Calculations on Ni$_3$PtBe$_4$ intermetallic [Im$\bar{3}$m] with DFT (r2SCAN) yield a formation energy of -0.5 eV/atom.
With r²SCAN+rVV10, we obtain for In2SeS2 [I41md] a formation energy of -0.7 eV/atom.
With DFT (r2SCAN), we obtain for LiRhF$_4$ (lithium rhodium fluoride) [P2/c] a formation energy of -2.3 eV/atom.
With hybrid DFT (HSE06), we obtain for NaLaO$_2$ (sodium lanthanum oxide) [I4$_1$/amd] a formation energy of -2.7 eV/atom.
Calculations on BiPo [P-3m1] with DFT (r2SCAN) yield a formation energy of -0.1 eV/atom.
Calculations on Na$_3$HO [P6$_3$mc] with rev-vdW-DF2 yield a formation energy of -0.8 eV/atom.
With r²SCAN+rVV10, we obtain for TaGe2 [I4/mcm] a formation energy of 0.0 eV/atom.
Calculations on ordered LiMg$_{0.5}$Hg$_{0.5}$Sb [I$\bar{4}$2d] with optB86b-vdW yield a formation energy of -0.4 eV/atom.
Calculations on CsNbWO$_6$ (cesium niobium tungsten oxide) [Ima2] with DFT (r2SCAN) yield a formation energy of -2.7 eV/atom.
Calculations on Th$_3$ScSn$_3$Bi intermetallic [R3m] with DFT (r2SCAN) yield a formation energy of -0.7 eV/atom.
Measurements on TiTe2 (P-3m1) find a formation enthalpy of -50.9 kcal/mol, or -0.736 eV/atom. With r²SCAN+D3, we obtain for 1T-TiTe$_2$ a formation energy of -0.8 eV/atom.
Calculations on SiH$_2$ [Cmcm] with r²SCAN+rVV10 yield a formation energy of 0.0 eV/atom.
Calculations on AgCd$_2$NbF$_6$ (silver cadmium niobium fluoride) [R$\bar{3}$] (nonmagnetic calculation) with vdW-DF3-opt2 yield a formation energy of -2.2 eV/atom.
With DFT (r2SCAN), we obtain for Zr$_6$RuTe$_2$ (zirconium ruthenium telluride) [P$\bar{6}$2m] a formation energy of -0.7 eV/atom.
When CaI2 (P-3m1) is measured, the formation enthalpy is -535.9 kJ/mol (298 K). With DFT (r2SCAN), we obtain for CaI$_2$ (calcium iodide) [Pbca] a formation energy of -1.8 eV/atom.
With r²SCAN+rVV10, we obtain for CsTlI2 [P4/mmm] a formation energy of -1.2 eV/atom.